Computed values

Formula, Space group, System, Method, Remark, Density of states within about 0.2 eV of the Fermi level [states/eV per atom]
Al4As3N, Pm-3m, -, HSE06, -, 0.193
α-Bi, -, uniaxial strain ∥ [11-20]: -1.5%, WC, "doubtful: the k-mesh, or the interpolation on it, may be too coarse", 0.127